WMoS2Te2 (P3m1) (+1.5% biaxial strain in the (0001) plane) was studied in GW (G0W0@PBE), where its calculated smallest direct gap equals 1.574 eV.

CaFeF4 (I4/mcm, no. 140) (+2.4% biaxial strain in the (001) plane) was studied in MACE-MPA-0 (machine-learned potential), where its volume equals 13.8 Å³ per atom.

VO2 (Fd-3m) was studied in GGA-PBEsol, where its net moment equals 0.04 μB per atom.

ordered Ge1.5Si1.5N4 (Pm, no. 6) (-2% biaxial strain in the (010) plane) was studied in GGA-PBEsol, where its mean electron mass equals 0.41 electron masses.

O3-sodium cobalt oxide (at 10 GPa) was studied in LDA (VWN) (remark: doubtful), where its hole mass (harmonic mean over directions) equals 3.478 m_e.

A two-dimensional (2D) nanosheet of Fe2SbCl (on the lattice of Fe2AsCl) was studied in vdW-DF-cx, where its calculated band gap equals 0.00 eV.

Within rev-vdW-DF2, WCr3O12 (Pm, no. 6) is found to have a volume of 12.0 Å³ per atom.

Ga3PAs2 (P3m1) was studied in MS2, where its calculated smallest direct gap equals 1.210 eV.

Within MACE-MPA-0 (machine-learned potential), Zn2In2O5 (P6_3/mmc, no. 194) is found to have a shear modulus (Hill average) of 44.02 GPa, a Young's modulus (Hill average) of 119.2 GPa, an elastic constant C11 of 208.8 GPa, an elastic constant C12 of 140.8 GPa, an elastic constant C13 of 82.49 GPa and an elastic constant C33 of 201.8 GPa.

Sr2RuSnO6 (P4/mmm, no. 123) was studied in r²SCAN (remark: doubtful: it includes the strain energy of another functional's geometry), where its energy of formation equals -2.25 eV per atom.

Within LAK, TiMo (Cmmm, no. 65) is found to have a volume of 16.7 Å³ per atom.

Within GGA-PBE, ScAuGa (P6_3mc, no. 186) (+0.8% biaxial strain in the (0001) plane) is found to have a density of states within about 0.2 eV of the Fermi level of 0.697 states/eV per atom, an energy relative to the unstrained cell of 1.501 meV/atom and a mean in-plane stress, positive in tension of 1.583 GPa.

Within GLLB-SC, ordered Sn0.75Si0.25O2 (C2/m, no. 12) is found to have a hole mass (harmonic mean over directions) of 1.770 m_e.

Within r²SCAN, In3NP2 (Pm, no. 6) (-2.4% biaxial strain in the (001) plane) is found to have a volume of 21.2 Å³ per atom.

Within MACE-MPA-0 (machine-learned potential), Mn2Rh3Au3 (P-4m2) is found to have a lowest optical phonon at the zone centre (negative if imaginary) of 76.27 cm⁻¹.

ordered YGa1.5Al0.5N3 (P3m1, no. 156) (on the lattice of Sc2Ga3AlN6) was studied in GGA-PBEsol, where its mean distance to the nearest neighbour equals 2.108 Å and its mean distance from the Y site to its 6 nearest neighbours equals 2.259 Å.